First-principles data

## GaN, Cd_Ga–Li_i pair, charge +1, spin 1/2, about Cs symmetry, nucleus: Ga with 4 N at 1.94 to 1.95 Å, 3.49 Å from the atom with the most spin
DD-PBE0 on HSE06 geometries results
remark: the isotropic part lacks core polarization
gallium-69 contact hyperfine constant: -21.5 MHz
axial hyperfine coupling constant b of ⁶⁹Ga (with A∥ = a + 2b): 0.50 MHz